When one H2 molecule in low-density SiO2 glass (passing through a ring of 9 Si and 9 O at one periodic cell's bottleneck, centred 2.32 Å from the nearest atom of the undisturbed structure, closest contact 2.15 Å between H of the gas and O of the glass) is calculated with r2SCAN+rVV10 (remark: not checked against measurements; the glass is a bond-switching model), the energy barrier for permeation from the gas phase to the highest saddle point on the most favourable path through the glass is 0.17 eV, the diffusion barrier (highest point on the lowest-barrier path through the glass, relative to the lowest-energy site) is 0.28 eV and the ΔZPE (permeation barrier) is 0.08 eV.
When one Xe atom in porous organosilica glass (SiCOH) with Me/Si = 2/3 (simulation cell: Si27C18O45H54) (diffusion bottleneck in a single cell, its center 2.54 Å from the closest atom of the guest-free glass, closest contact d(Xe–H) = 2.84 Å) is calculated with PBE0-D3(BJ) on r2SCAN+rVV10 geometries (remark: not checked against measurements; the glass is a bond-switching model), the energy barrier for permeation from the gas phase to the highest saddle point on the most favourable path through the glass is -0.13 eV and the diffusion barrier (highest point on the lowest-barrier path through the glass, relative to the lowest-energy site) is 0.21 eV.